First-principles data

Crystal  Case  Functional  Remark  ¹⁷O quadrupolar coupling constant C_Q [MHz]
reduced-density amorphous InGaZnO4 (ρ = 5.53 g cm⁻³)  O atom (bonded to 2 In and 2 Ga; 3.64 Å from the defect) at an O vacancy holding one H (charge +1; as H on metal; the missing O was bonded to 1 In and 2 Zn; nearest metals Zn at 1.5 Å, Zn at 1.6 Å, In at 2.5 Å, Ga at 2.9 Å and Zn at 3.4 Å)  HSE06 on r2SCAN geometries  such values missed their lab check; a learned potential made the glass  1.53